Simulation summary

Within LAK on r2SCAN geometries, an O atom (bonded to 1 In and 2 Ga; 3.17 Å from the defect) at an O vacancy holding one H (charge -1; as H on metal; the missing O was bonded to 2 In and 2 Ga; nearest metals Ga at 1.8 Å, Ga at 2.3 Å, In at 2.5 Å, Zn at 3.4 Å and In at 3.5 Å) in a-InGaZnO4 obtained at a quenching rate of 270 K ps⁻¹ (remark: such values missed their lab check; a learned potential made the glass; the structure isn't a minimum in HSE06; it may ionize in a larger cell; metals trap two of the electrons, and in HSE06 such forms are almost never as stable as charge +1; includes a lasting rearrangement of the glass) is found to have a quadrupole coupling C_Q of ¹⁷O of 5.81 MHz.